Simulation summary

Within DFT (PBEsol), As2 Cd1 Mg1 Na2 (P-4m2, No. 115) is found to have a lowest zone-centre optic mode frequency (negative when imaginary) of 87.38 cm⁻¹.
Sn1 Ta1 V2 (Cmcm, No. 63) (biaxially strained by -1.5% in the (001) plane) was studied in hybrid DFT (HSE06), where its lowest zone-centre optic mode frequency (negative when imaginary) equals 76.31 cm⁻¹.
K1 O2 Rh1 (P-3m1, No. 164) was studied in hybrid DFT (HSE06), where its lowest zone-centre optic mode frequency (negative when imaginary) equals 98.51 cm⁻¹.
Within DFT (r2SCAN), Cd1 In4 P4 Se1 (R3m, No. 160) (+3.6% shear deformation between [1-100] and [11-20]) is found to have a lowest zone-centre optic mode frequency (negative when imaginary) of 32.44 cm⁻¹.
Within DFT (PBEsol), magnesium orthotitanate (Mg2TiO4) (Imma, No. 74) is found to have a lowest zone-centre optic mode frequency (negative when imaginary) of 166.5 cm⁻¹.
As4 Ge1 Hg2 Si1 (I-4, No. 82) (uniaxially strained by -1% along [001]) was studied in SOGGA, where its lowest zone-centre optic mode frequency (negative when imaginary) equals 21.39 cm⁻¹.
cadmium germanium phosphide chalcopyrite (uniaxially strained by -1% along [001]) was studied in PET-OMat-S (machine-learned potential), where its lowest zone-centre optic mode frequency (negative when imaginary) equals 62.45 cm⁻¹.
Within r²SCAN+D3(BJ), SrBi2O4 (C2/m) (+0.75% biaxial strain in the (100) plane) is found to have a lowest zone-centre optic mode frequency (negative when imaginary) of 34.74 cm⁻¹.
In1 Ir1 Rh1 Ti1 (I-4m2, No. 119) was studied in DFT (PBEsol), where its lowest zone-centre optic mode frequency (negative when imaginary) equals 138.6 cm⁻¹.
Mg2ZnN2 (I4/mmm) (at 4 GPa) was studied in DFT (PBEsol), where its lowest zone-centre optic mode frequency (negative when imaginary) equals 161.3 cm⁻¹, its isotropic average of the lattice thermal conductivity tensor at 300 K equals 21.48 W/(m·K), its phonon thermal conductivity κph in the plane normal to c at 300 K equals 20.57 W/(m·K), its κph ∥ c at 300 K equals 23.32 W/(m·K) and its average κL at 300 K (isotopically pure) equals 23.11 W/(m·K).
Within DFT (r2SCAN), NiAs-type SnCu (P63/mmc) (-2.4% biaxial strain in the (10-10) plane) is found to have a lowest zone-centre optic mode frequency (negative when imaginary) of 114.3 cm⁻¹.
Within rev-vdW-DF2, Al1 Cu1 Li1 Sc1 (F-43m, No. 216) is found to have a lowest zone-centre optic mode frequency (negative when imaginary) of 199.9 cm⁻¹.